Calculated properties

Crystal	Symmetry	Case	Theory	Remark	Result
La2TeH4	R-3m	-	r²SCAN	-	Debye temperature from elastic wave velocities 346.9 K
LuIn2AuO6	No. 2	-	MACE-MPA-0 (machine-learned potential)	without LO-TO splitting	highest-frequency Γ mode without LO–TO splitting 601 cm^-1
HfWS2Se2	No. 12	-	HSE	-	electronic DOS in a window of about ±0.2 eV centered on the Fermi energy 0.451 states/eV per atom
ZrAg4	I4/m	-	PET-OMat-S (machine-learned potential)	-	mean atomic volume 18 Å³ per atom
MgGa2SiN4	I-42m	-	vdW-DF-cx	-	calculated band gap 2.9 eV
TaNi2	No. 227	-	r²SCAN	-	lowest Γ-point phonon frequency excluding acoustic modes (imaginary reported as negative) 94.80 cm^-1
ZrTaV2Ge2	No. 99	-	r2SCAN-L	-	formation enthalpy -0.5 eV atom⁻¹
Hf2Ti3ZrN6	No. 164	-	GGA-PBEsol	-	bulk modulus K 278 GPa
Na2RhO2F	No. 164	-	SevenNet-0 (machine-learned potential)	-	mean atomic volume 12 Å³ per atom
V2TiMoSi4	No. 25	-	HSE	doubtful: it relaxed to a cell whose proportions differ from the given one's by over 8%	electronic DOS in a window of about ±0.2 eV centered on the Fermi energy 0.335 states/eV per atom
Mg2Rh	I4/mcm	-	GGA-PBEsol	-	bulk modulus K 67 GPa
MgCd2S3	P3m1	+3.6% biaxial strain in the (0001) plane, other dimensions held	GGA-PBEsol	-	direction-averaged hole mass m_h (harmonic mean) 0.460 m_e; avg. in-plane stress (+ = tension) 4.333 GPa
NbVPd2	No. 123	-	MACE-MPA-0 (machine-learned potential)	-	bulk modulus K 184 GPa
TiAl3-type VPd3	-	+4.5% [100]/[001] shear strain	PBEsol+SOC	-	calculated band gap 0.0 eV
InRh2Si	No. 123	-	MACE-MPA-0 (machine-learned potential)	-	formation enthalpy -0.6 eV atom⁻¹
SrSn2Te3	No. 12	-	LDA	-	mean atomic volume 33 Å³ per atom